{"formula": "amorphous Ge23Si6Se71", "xc": "r²SCAN+rVV10", "remark": "a learned potential made the glass", "average Ge Born effective charge Z* [e]": 2.32, "average Se Born effective charge Z* [e]": -0.94, "average Si Born effective charge Z* [e]": 2.28}
{"formula": "amorphous 24.2Al2O3·43.5SiO2·32.3BaO", "xc": "r²SCAN+rVV10", "remark": "a learned potential made the glass", "harmonic lattice specific heat C_V at 100 K [J/g·K]": 0.222, "harmonic lattice specific heat C_V at 150 K [J/g·K]": 0.322, "harmonic lattice specific heat C_V at 200 K [J/g·K]": 0.404, "harmonic lattice specific heat C_V at 250 K [J/g·K]": 0.471, "harmonic lattice specific heat C_V at room temperature [J/g·K]": 0.525, "harmonic lattice specific heat C_V at 400 K [J/g·K]": 0.604}